Simulation summary

compound & case & theory & remark & nuclear quadrupole interaction constant C_Q(¹¹⁵In) [MHz] \\
\hline
InGaZnO$_4$ in the amorphous phase & In atom (bonded to 5 O; 3.83 Å from the defect) at interstitial H (charge -1; as a hydroxyl; nearest metals Zn at 2.4 Å, Ga at 2.4 Å, Zn at 2.7 Å, In at 3.1 Å and In at 3.3 Å) & LAK on r2SCAN geometries & such values missed their lab check, which had only other elements; a learned potential made the glass; metals trap two of the electrons, and in HSE06 such forms are almost never as stable as charge +1; includes a lasting rearrangement of the glass; the sign means little, as η is near 1 & 117 \\
non-crystalline In–Ga–Zn oxide with [In]:[Ga]:[Zn] = 3:1:2 & In atom (bonded to 5 O; to 6 O without the defect; 2.27 Å from the defect) at an O vacancy (charge +2; the missing O was bonded to 2 In and 2 Zn; nearest metals Zn at 1.9 Å, In at 2.2 Å, In at 2.3 Å, Zn at 2.5 Å and In at 3.6 Å) & HSE06 on r2SCAN geometries & such values missed their lab check, which had only other elements; a learned potential made the glass & 174 \\